DFT results

According to vdW-DF3-opt2, a neutral Ta-site vacancy in TaMo$_2$Si$_6$ in #21 (periodic cell with 36 atoms) has a density of states within about 0.4 eV of the Fermi level of 0.317 states/eV per atom.
According to PBEsol, a neutral Ca-site vacancy in SrCaIr$_2$Si$_2$ in #99 (periodic cell with 24 atoms) has a density of states within about 0.4 eV of the Fermi level of 0.483 states/eV per atom.
According to r2SCAN, nickel aluminum oxide in #141 (remark: doubtful: the run may have ended in a false, metastable or unconverged electronic or spin state) has a density of states within about 0.4 eV of the Fermi level of 0.328 states/eV per atom.
At the PBEsol level, Y$_2$Ni$_4$ZnAs$_3$ in #115 shows a density of states within about 0.4 eV of the Fermi level of 0.552 states/eV per atom.